r2SCAN on HSE06 geometries predicts that antisite silicon on the carbon sublattice (Si_C) in 3C-silicon carbide (3C polytype, charge +1, spin 1/2, about Cs symmetry, nucleus: Si with 3 C at 1.86 to 1.88 Å and 1 Si at 2.16 Å, 2.16 Å from the atom with the most spin, mean of 2 alike) has a Voronoi atomic spin population ρ of 0.015 electrons.
DD-PBE0 on HSE06 geometries gives a fluorine–silicon defect pair (F_O–Si_Hf) in HfO₂ (hafnium oxide) in Pca2₁, orthorhombic (charge 0, spin 1/2, on the O site with 3 Hf at a mean 2.10 Å, about C1 symmetry, nucleus: Si with 3 O at 1.69 to 1.72 Å, part of the defect and with the most spin) (remark: this charge is never the stable one; the electron may be partly the host's own) a Voronoi atomic spin population ρ of 0.595 electrons.
DD-PBE0 on HSE06 geometries gives a zinc–chromium defect pair (Zn_Si–Crᵢ) in diamond cubic silicon in Fd3̄m, cubic (charge +1, spin 3/2, about C3v symmetry, nucleus: Si with 4 Si at 2.34 to 2.35 Å, 4.9 Å from the atom with the most spin, mean of 3 alike) (remark: may be spin-contaminated) a Voronoi atomic spin population ρ of 0.010 electrons.